Calculated properties

Crystal & System & Functional & Remark & Result \\
\hline
gas-phase reaction GeH3(OiPr) → GeH2 + iPrOH & - & PBE0-D3(BJ) & not checked against measurements & ΔrH(298 K) 172.3 kJ/mol; reaction entropy change at 298 K, 1 bar 157 J/(mol K) \\
gas-phase abstraction pathway from SiHCl3 + CH3 to SiHCl2 + CH3Cl & - & r2SCAN-D4//ωB97X-D3(BJ) & - & reaction enthalpy ΔHr (298 K) 114.8 kJ/mol \\
gas-phase reaction AlH2(NEtMe) → AlH + HNEtMe & - & PBE0-D3(BJ) & not checked against measurements & ΔrH(298 K) 210.7 kJ/mol; reaction entropy change at 298 K, 1 bar 142 J/(mol K) \\
the gas-phase reaction MoF5 → MoF4 + F & - & r2SCAN+rVV10//PBE0-D3(BJ) & - & heat of reaction, ΔH, at 298 K 430.8 kJ/mol \\
the gas-phase reaction NH3 + Si(CH3)(OSiH3)3 → CH4 + Si(NH2)(OSiH3)3 & second reactant: a molecular model of a methyl; surface modeled: a low-k organosilicate & PW6B95-D3(BJ)//ωB97X-D3(BJ) & not checked against measurements & reaction enthalpy ΔHr (298 K) -61.5 kJ/mol \\
gas-phase reaction SiI3CH2CHCH2 → SiI2CHCHCH2 + HI & - & RPBE//PBE0-D3(BJ) & not checked against measurements & heat of reaction, ΔH, at 298 K 225.5 kJ/mol \\
gas-phase reaction Si(CH3)3(N(CH3)2) + Si(O)(OSiH3)3 → Si(CH2)(CH3)2(N(CH3)2) + Si(OH)(OSiH3)3 & second reactant: a molecular model of a non-bridging oxygen, which is an Si-O radical; surface modeled: silica & ωB97M-V//ωB97X-D3(BJ) & not checked against measurements & reaction enthalpy ΔHr (298 K) -83.9 kJ/mol; ΔGr at 1 bar and 100 °C -83.4 kJ/mol; ΔGr at 1 bar and 200 °C -83.6 kJ/mol; ΔGr at 1 bar and 300 °C -84.1 kJ/mol; ΔGr at 1 bar and 400 °C -84.7 kJ/mol \\
the gas-phase reaction Co(tmeda)Cl2 → Co(tmeda)Cl + Cl & tmeda: tetramethylethylenediamine & CCSD(T)//PBE0-D3(BJ) & not checked against measurements; the program warned about an electronic state & heat of reaction, ΔH, at 298 K 418.8 kJ/mol \\
gas-phase reaction Hf(CH3O)3Cp + cyclo[NHSiH2NHSiH2] → Hf(NHSiH2NHSiH2(cyclo[CHCHCHCHCH]))(CH3O)3 & second reactant: a molecular model of a silazane ring of two Si; surface modeled: silicon nitride & PW6B95-D3(BJ)//ωB97X-D3(BJ) & not checked against measurements; the new group bends back onto the metal, which a surface may not allow; a structure keeps a stray imaginary mode & reaction enthalpy ΔHr (298 K) -13.1 kJ/mol \\
gas-phase reaction Al(CH3CH(CH2)CH3)2(acac) → Al(CH3C(O)CHC(CH2)O)(CH3CH(CH2)CH3) + CH3CH(CH3)CH3 & acac: acetylacetonate & ωB97M(2)//PBE0-D3(BJ) & not checked against measurements & heat of reaction, ΔH, at 298 K 91.6 kJ/mol \\
the gas-phase reaction Zn(C2H5)(acac) → ZnH(acac) + C2H4 & acac: acetylacetonate & r2SCAN+rVV10//PBE0-D3(BJ) & the same calculation in ωB97M-V missed its lab check & heat of reaction, ΔH, at 298 K 103.7 kJ/mol \\
gas-phase reaction Lu(NEt2)3 → LuH(NEt2)2 + EtN=CHMe & - & PBE0-D3(BJ) & not checked against measurements & ΔrH(298 K) 183.9 kJ/mol; reaction entropy change at 298 K, 1 bar 198 J/(mol K) \\